DFT results

compound & space group & case & method & remark & result \\
\hline
silver aluminum sulfide & Pna2$_1$, no. 33 & (100) surface plane, 6.6 Å thin film & PET-OMat-S (machine-learned potential) & - & surface energy γ 0.2 J m-2 \\
Ti3Ru & Fm-3m & (110) surface, 6.6 Å film & BEEF-vdW & - & workfunction 4.4 eV \\
cesium yttrium indium bromide (CsYIn$_2$Br$_6$) & R3, no. 146 & - & OFR2 & - & calculated max. energy gap near E$_F$ 2.902 eV; calculated electronic gap between occupied and empty levels 2.902 eV \\
LaZn$_2$Al$_2$ intermetallic & I4/mmm, no. 139 & Hg-on-Al substitution (HgAl), 1 in every 10 substituted & r²SCAN & - & substitution energy 0.4 eV \\
zirconium palladium oxide (ZrPd$_2$O$_6$) & P$\bar{3}$1m, no. 162 & Pt-on-Pd substitution (PtPd), 1 in every 6 substituted & PBEsol & - & calculated max. energy gap near E$_F$ 1.079 eV; calculated electronic gap between occupied and empty levels 1.079 eV \\
magnesium mercury zinc selenide (Mg$_2$HgZn$_2$Se$_5$) & I$\bar{4}$m2, no. 119 & (100) surface plane, 4.1 Å thin film & r2SCAN+SOC & doubtful: it includes the strain energy of another functional's geometry & surface energy γ 0.3 J m-2 \\
BaPdNiGa & R3m & (11-20) surface, 6.4 Å film & HSE06 & - & workfunction 3.0 eV \\
CoNiCu$_3$ intermetallic & Imm2, no. 44 & - & PBEsol & - & mean density of states in a window of roughly ±0.4 eV centred on E$_F$ 0.774 states/eV per atom; spin polarization ratio near the Fermi energy -53.98 %; maximum local spin moment 1.597 μB; energy of mixing ΔE$_{mix}$ (reference states: Co$_2$Cu$_3$ and Ni$_2$Cu$_3$, both in space group Immm) 5.951 meV atom⁻¹ \\